Computed values

| Crystal | Space group | Case | Method | Remark | γ_surf [J m-2] |
|---|---|---|---|---|---|
| ordered Sc0.5In0.5N(100) surface | C2/m, no. 12 | film 13.7 angstroms in thickness | DFT (PBE) | doubtful: it includes the strain energy of another functional's geometry | 0.8 |